perovskite SrHfO3 with 1 Mg for Hf and 2 Nb for Hf in 8 formula units, lowest arrangement found, stress-free, space group P-1, pseudocubic axes a ≤ b ≤ c by DFT-LDA (remark: the same calculation in PBEsol on the r2SCAN+rVV10 structure missed its lab check) → electronic dielectric constant along a 4.59, ε^∞_bb 4.63, high-frequency dielectric constant along c 4.61